According to r2SCAN, Sr2MgGa7 (001) (space group P-4m2) (outermost layer Sr, subsurface Ga and, on the other side, outermost layer Ga, subsurface MgGa) has a surface energy averaged over both terminations of 1.07 J m-2 and a mean tensile surface stress τ (in-plane average) of 0.1 N/m.